Computed values

[RPBE ΔSCF on r²SCAN+rVV10 geometries] Ru(0001), with a quarter layer of O in hcp hollows (2×2), C atom (bonded to 3 H and N; one of 3 alike) of intact adsorbed NMe3, coverage 0.99 per nm² (remark: its lab check passed, but had no case like this): core-level C 1s binding energy (from the Fermi level, calibrated to one measured line) = 285.33 eV
[r²SCAN ΔSCF on r²SCAN+rVV10 geometries] gaseous 1-ethylcyclopentadiene (EtCpH), C atom (bonded to H and 2 C; C-C 1.35 to 1.50 Å), isolated molecule: core-level C 1s binding energy (from the vacuum level, calibrated to one measured line) = 289.66 eV, core-level C 1s binding-energy shift (relative to C bonded to 4 H in gaseous CH4) = -1.18 eV, initial-state part of the C 1s shift (relative to C bonded to 4 H in gaseous CH4) = 0.33 eV, final-state (screening) part of the C 1s shift (relative to C bonded to 4 H in gaseous CH4) = -1.51 eV
[RPBE ΔSCF on r²SCAN+rVV10 geometries] bare W(110), C atom (in C8H22MoN4; bonded to 2 H and N, and to 3 W of the surface; one of 2 alike) of reacted Mo(NMe2)4 (split into C8H22MoN4 (on W) and 2 × H (on W)), coverage 0.88 per nm² (remark: its lab check passed, but had no case like this; other products may be lower): core-level C 1s binding energy (from the Fermi level, calibrated to one measured line) = 285.12 eV
[HSE06 ΔSCF on r²SCAN+rVV10 geometries] dried amorphous SiO2, with strained, exposed Si and 1.4 free OH per nm², C atom (bonded to H and 2 C; one of 3 alike) of intact adsorbed pyridine, coverage 0.69 per nm² (remark: its lab check passed, but had no case like this; one small patch, and a learned potential made the glass; the surface is metastable, as it has a lower form; less sure, as electrons probably drifted into a level that the hole pulls down): core-level C 1s binding energy (from the vacuum level of the adsorbate-free surface, calibrated to one measured line) = 292.07 eV
[r²SCAN ΔSCF on r²SCAN+rVV10 geometries] amorphous HfO2 with 6.7 OH per nm², C atom (bonded to H, O and 2 C) of intact adsorbed AlMe2(OiPr), coverage 0.84 per nm² (remark: its lab check passed, but had no case like this; one small patch, and a learned potential made the glass): core-level C 1s binding energy (from the vacuum level of the adsorbate-free surface, calibrated to one measured line) = 290.79 eV
[r²SCAN ΔSCF on r²SCAN+rVV10 geometries] clean (110) surface of molybdenum, C atom (bonded to 3 H and C) of intact adsorbed acetic acid, coverage 0.89 × 10¹⁴ cm⁻²: core-level C 1s binding energy (from the Fermi level, calibrated to one measured line) = 285.10 eV
[HSE06 ΔSCF on r²SCAN+rVV10 geometries] bare MgO (100) substrate, C atom (bonded to 3 H and C; one of 2 alike) of intact adsorbed ZnEt2, coverage 0.71 × 10¹⁴ cm⁻² (remark: its lab check passed, but had no case like this): core-level C 1s binding energy (from the vacuum level of the adsorbate-free surface, calibrated to one measured line) = 289.03 eV
[PBEsol ΔSCF on r²SCAN+rVV10 geometries] bare RuAl (110) substrate, C atom (bonded to 3 H and Al; one of 2 alike) of intact adsorbed AlHMe2, coverage 1.00 × 10¹⁴ cm⁻² (remark: its lab check passed, but had no case like this; partly dissociated, with a bond stretched by over 18%; at best metastable, as a reacted form is lower): core-level C 1s binding energy (from the Fermi level, calibrated to one measured line) = 282.67 eV